According to PBEsol+SOC, CuTiGe (space group I4/mmm, no. 139) has an electronic density of states near the Fermi level (within about 0.2 eV) of 0.375 states/eV per atom.

According to rVV10, Pt2Si (space group Immm, no. 71) has an electronic density of states near the Fermi level (within about 0.2 eV) of 0.412 states/eV per atom and an average electron speed at the Fermi level of 6.956 10⁵ m/s.